PuRu2Si2 in I4/mmm by r²SCAN → largest spin moment within a sphere 4.84 μB
Ba2(PO4)I in P21/c, no. 14 by r²SCAN → distance to the next valence band 0.00 eV